Computed values

Within r2SCAN meta-GGA, the point defect Sb_{Si} in Fe-langasite Sr3Fe3Si2NbO14 (1 in 6) (remark: not the ground state; doubtful) is found to have a substitution energy E_sub of 6.46 eV.
Within optB88-vdW, the point defect Se_{N} in B1 Hf5 N4 in #87 (1 in 12) (remark: doubtful: it includes the strain energy of another functional's geometry) is found to have a substitution energy E_sub of 4.46 eV.
Within GGA-PBEsol, P substituting for As in Zr3CAs in Cmcm (1 in 6) is found to have a substitution energy E_sub of -0.41 eV.
The point defect Cl_{Te} in As3 Te1 Y4 in #194 (1 in 6) was studied in PET-OMAD-S (machine-learned potential), where its substitution energy E_sub equals 0.23 eV.
Within MS1, the point defect Ag_{In} in C1 In1 Zr2 in #166 (1 in 7) (remark: doubtful: it includes the strain energy of another functional's geometry) is found to have a substitution energy E_sub of 0.95 eV.
Within r2SCAN meta-GGA, the point defect Au_{Pd} in Pd1 Rh7 in #225 (1 in 4) is found to have a substitution energy E_sub of 0.52 eV.
The point defect Sc_{Ti} (14-fold site) in ω-titanium (1 in 36) was studied in BEEF-vdW (remark: doubtful: it includes the strain energy of another functional's geometry), where its substitution energy E_sub equals 0.20 eV.
Within r2SCAN+rVV10, Pb substituting for In in Ag7In in Fm-3m (1 in 4) (remark: doubtful: it includes the strain energy of another functional's geometry) is found to have a substitution energy E_sub of 0.82 eV.
Within r2SCAN+D3(BJ), the point defect Ge_{Ga} (site 2 of 4) in ordered In0.5Ga0.5Se0.125Te0.875 in #6 (1 in 8) is found to have a substitution energy E_sub of 1.41 eV.
Within DFT-LDA, the point defect Re_{Fe} in linzhiite (iron disilicide) (1 in 8) (remark: doubtful: it includes the strain energy of another functional's geometry) is found to have a substitution energy E_sub of 1.42 eV.
The point defect As_{Al} (next to 2 Al and 10 Pt) in Al3 Pt5 in #55 (1 in 12) was studied in HSE06 hybrid DFT, where its substitution energy E_sub equals 3.06 eV.
Pb substituting for Ta in TaMoN in P4/nmm (1 in 8) was studied in HSE06 hybrid DFT, where its substitution energy E_sub equals 6.60 eV.
Ag substituting for Mo in TiNbMo2 in P4/mmm (1 in 16) was studied in HSE06 hybrid DFT (remark: doubtful), where its substitution energy E_sub equals 0.14 eV.
Within GGA-PBEsol, the point defect Ti_{Ru} in Bi1 F6 Ru1 in #148 (1 in 4) (remark: doubtful) is found to have a substitution energy E_sub of -7.72 eV.
The point defect Sn_{Si} (6-fold site) in Ni6 Si4 Zr1 in #187 (1 in 12) was studied in HSE06 hybrid DFT, where its substitution energy E_sub equals 1.66 eV.
Ti substituting for Nb in NbRh in P4/mmm (1 in 16) was studied in HSE06 hybrid DFT (remark: doubtful), where its substitution energy E_sub equals -0.62 eV.
Within PET-OMat-S (machine-learned potential), the point defect P_{S} (4-fold site) in trivanadium tetrasulfide in #176 (1 in 16) is found to have a substitution energy E_sub of 1.02 eV.
Zr substituting for Ti in WTiC2 in Pmm2 (1 in 8) was studied in r2SCAN meta-GGA, where its substitution energy E_sub equals 0.31 eV.
Within GGA-PBEsol, the point defect Co_{Ni} in Ca3 Ni6 Pd2 Pt1 in #12 (1 in 18) (remark: doubtful: it relaxed to a cell whose proportions differ from the given one's by over 8%) is found to have a substitution energy E_sub of 0.49 eV.
Within rev-vdW-DF2, Si substituting for As (site 1 of 5) in As5Te7I in P1 (1 in 10) is found to have a substitution energy E_sub of 0.46 eV.
Te substituting for Sb (site 1 of 3) in In2Al2PSb3 in P1 (1 in 12) was studied in GGA-PBEsol, where its substitution energy E_sub equals 0.21 eV.
The point defect I_{Se} (next to 1 Rh and 2 Sb) in a sheet of Rh1 Sb1 Se4 (1 in 24) was studied in r2SCAN meta-GGA, where its substitution energy E_sub equals 0.39 eV.
Within MACE-MPA-0 (machine-learned potential), the point defect In_{W} in tungsten monoboride in #15 (1 in 14) is found to have a substitution energy E_sub of 3.49 eV.
Within GGA-PBEsol, Ge substituting for As (site 3 of 3) in Ba2Au3CuAs4 in C222 (1 in 12) is found to have a substitution energy E_sub of 0.24 eV.
Within AM05, the point defect Sn_{Sb} (next to 3 Ga and 1 In) in Ga5 In1 Sb6 in #3 (1 in 12) (remark: doubtful: it includes the strain energy of another functional's geometry) is found to have a substitution energy E_sub of 0.55 eV.
The point defect Sn_{Sb} in Fe1 Sb3 Zr5 in #193 (1 in 12) was studied in PET-OMat-S (machine-learned potential), where its substitution energy E_sub equals 0.24 eV.
Within DFT-LDA, Cd substituting for Ca in CaSi2 in I41/amd (1 in 18) (remark: doubtful: it includes the strain energy of another functional's geometry) is found to have a substitution energy E_sub of 3.29 eV.
Within HSE06 hybrid DFT, the point defect Pt_{Sc} in wolframite-type scandium tantalate (1 in 4) is found to have a substitution energy E_sub of 9.89 eV.
Within HSE06 hybrid DFT, the point defect Ni_{Pt} (4-fold site) in Cu1 Ge4 Pt3 Y2 in #21 (1 in 9) is found to have a substitution energy E_sub of 0.89 eV.
Within TM, the point defect Pb_{Cu} in B1 Cu1 S2 in #122 (1 in 8) (remark: doubtful: it includes the strain energy of another functional's geometry) is found to have a substitution energy E_sub of 4.06 eV.
Within GGA-PBEsol, Te substituting for Se in Cd4AsSe2I in I-42m (1 in 8) is found to have a substitution energy E_sub of 0.36 eV.
Within GGA-PBEsol, the point defect Si_{Al} in aluminum diboride in #191 (1 in 8) is found to have a substitution energy E_sub of 1.73 eV.